{"formula": "amorphous indium-zinc oxide (5:1 In:Zn)", "case": "In atom (bonded to 5 O; 2.58 Å from the defect) at interstitial H (charge +1; as a hydroxyl; nearest metals In at 2.6 Å, In at 2.6 Å, In at 2.6 Å, In at 2.8 Å and Zn at 2.8 Å)", "xc": "LAK on r2SCAN geometries", "remark": "such values missed their lab check, which had only other elements; a learned potential made the glass; includes a lasting rearrangement of the glass", "C_Q(¹¹⁵In) [MHz]": 128}
{"formula": "amorphous indium-zinc oxide (1:2 In:Zn)", "case": "In atom (bonded to 5 O; to 6 O without the defect; 2.49 Å from the defect) at an O vacancy (charge +2; the missing O was bonded to 2 In and 2 Zn; nearest metals Zn at 2.2 Å, In at 2.5 Å, Zn at 2.6 Å, In at 2.6 Å and Zn at 3.3 Å)", "xc": "HSE06 on r2SCAN geometries", "remark": "such values missed their lab check, which had only other elements; a learned potential made the glass", "C_Q(¹¹⁵In) [MHz]": 264}
{"formula": "amorphous InGaZnO4 generated with a cooling rate of 3 K/ps", "case": "In atom (bonded to 4 O and 1 H; to 6 O without the defect; 1.77 Å from the defect) at an O vacancy holding one H (charge -1; as H on metal; the missing O was bonded to 1 In, 1 Ga and 2 Zn; nearest metals Zn at 1.3 Å, Ga at 1.9 Å, Zn at 1.9 Å, In at 2.6 Å and Ga at 3.2 Å)", "xc": "LAK on r2SCAN geometries", "remark": "such values missed their lab check, which had only other elements; a learned potential made the glass; it may ionize in a larger cell; metals trap two of the electrons, and in HSE06 such forms are almost never as stable as charge +1", "C_Q(¹¹⁵In) [MHz]": -392}
{"formula": "amorphous InGaZnO_x (In/Ga/Zn molar ratio 5/1/6)", "case": "In atom (bonded to 5 O; 2.49 Å from the defect) at an O vacancy holding one H (charge +1; as H on metal; the missing O was bonded to 2 In and 1 Ga; nearest metals Ga at 1.8 Å, In at 2.5 Å, In at 2.5 Å, Zn at 3.2 Å and In at 3.6 Å)", "xc": "r2SCAN meta-GGA", "remark": "such values missed their lab check, which had only other elements; a learned potential made the glass", "C_Q(¹¹⁵In) [MHz]": -273, "asymmetry parameter η of the electric field gradient tensor": 0.25}
{"formula": "amorphous In-Ga-Zn oxide (In:Ga:Zn = 3:1:1)", "case": "In atom (bonded to 5 O; 3.64 Å from the defect) at an O vacancy with one H 3.6 Å away (charge -1; as H on metal; the missing O was bonded to 2 In and 1 Zn; the metals nearest to the vacant site are In at 1.6 Å, In at 2.1 Å, In at 2.2 Å, Zn at 2.6 Å and Zn at 3.1 Å)", "xc": "HSE06 on r2SCAN geometries", "remark": "such values missed their lab check, which had only other elements; a learned potential made the glass; it may ionize in a larger cell; metals trap two of the electrons, and in HSE06 such forms are almost never as stable as charge +1", "C_Q(¹¹⁵In) [MHz]": 193}
{"formula": "amorphous InGaZnO_x (In/Ga/Zn molar ratio 3/2/1)", "case": "In atom (bonded to 6 O and 1 H; to 6 O without the defect; 2.37 Å from the defect) at an O vacancy holding one H (charge -1; as H on metal; the missing O was bonded to 2 In and 1 Ga; nearest metals Ga at 1.7 Å, In at 1.8 Å, In at 2.2 Å, Ga at 3.1 Å and Ga at 3.4 Å)", "xc": "LAK on r2SCAN geometries", "remark": "such values missed their lab check, which had only other elements; a learned potential made the glass; it may ionize in a larger cell; metals trap two of the electrons, and in HSE06 such forms are almost never as stable as charge +1", "C_Q(¹¹⁵In) [MHz]": -297}
{"formula": "amorphous In-Ga-Zn oxide (In:Ga:Zn = 2:1:3)", "case": "In atom (bonded to 6 O; 3.74 Å from the defect) at an O vacancy with one H 2.6 Å away (charge -1; as H on metal; the missing O was bonded to 3 In and 1 Zn; the metals nearest to the vacant site are In at 1.8 Å, Zn at 2.3 Å, In at 2.3 Å, In at 2.6 Å and Zn at 2.8 Å)", "xc": "r2SCAN meta-GGA", "remark": "such values missed their lab check, which had only other elements; a learned potential made the glass; it may ionize in a larger cell; metals trap two of the electrons, and in HSE06 such forms are almost never as stable as charge +1", "C_Q(¹¹⁵In) [MHz]": -207, "asymmetry parameter η of the electric field gradient tensor": 0.49}
{"formula": "amorphous InGaZnO_x (In/Ga/Zn molar ratio 2/3/1)", "case": "In atom (bonded to 6 O at 2.10 to 2.25 Å), no defects, quench #3", "xc": "LAK on r2SCAN geometries", "remark": "such values missed their lab check, which had only other elements; a learned potential made the glass", "C_Q(¹¹⁵In) [MHz]": -143}
{"formula": "amorphous indium-zinc oxide (1:1 In:Zn)", "case": "In atom (bonded to 5 O; 2.46 Å from the defect) at an O vacancy with one H 4.6 Å away (charge -1; as H on metal; the missing O was bonded to 3 In and 1 Zn; the metals nearest to the vacant site are In at 1.7 Å, In at 2.3 Å, In at 2.5 Å, In at 2.5 Å and Zn at 3.5 Å)", "xc": "LAK on r2SCAN geometries", "remark": "such values missed their lab check, which had only other elements; a learned potential made the glass; it may ionize in a larger cell; metals trap two of the electrons, and in HSE06 such forms are almost never as stable as charge +1; the sign means little, as η is near 1", "C_Q(¹¹⁵In) [MHz]": 157}
{"formula": "amorphous indium-gallium oxide (2:1 In:Ga)", "case": "In atom (bonded to 6 O; 3.89 Å from the defect) at an O vacancy with one H 4.3 Å away (charge -1; as H on metal; the missing O was bonded to 2 In and 1 Ga; the metals nearest to the vacant site are In at 1.8 Å, In at 2.0 Å, In at 2.2 Å, In at 2.3 Å and In at 3.8 Å)", "xc": "LAK on r2SCAN geometries", "remark": "such values missed their lab check, which had only other elements; a learned potential made the glass; it may ionize in a larger cell; metals trap two of the electrons, and in HSE06 such forms are almost never as stable as charge +1", "C_Q(¹¹⁵In) [MHz]": -174}
{"formula": "amorphous InGaZnO_x (In/Ga/Zn molar ratio 2/1/2)", "case": "In atom (with a share of the trapped electrons; neighbours O at 2.22, 2.26, 2.32 and 2.35 Å; nearest metal Zn at 2.97 Å; 1.72 Å from the defect) at an O vacancy (charge 0; the missing O was bonded to 3 In and 1 Zn; nearest metals In at 1.7 Å, Zn at 1.8 Å, In at 2.1 Å, In at 2.6 Å and Zn at 3.5 Å)", "xc": "r2SCAN meta-GGA", "remark": "such values missed their lab check, which had only other elements; a learned potential made the glass", "C_Q(¹¹⁵In) [MHz]": -176, "asymmetry parameter η of the electric field gradient tensor": 0.66}
{"formula": "amorphous InGaZnO_x (In/Ga/Zn molar ratio 5/1/3)", "case": "In atom (bonded to 6 O at 2.10 to 2.42 Å), no defects, quench #5", "xc": "r2SCAN with semicore states", "remark": "such values missed their lab check, which had only other elements; a learned potential made the glass", "C_Q(¹¹⁵In) [MHz]": -184}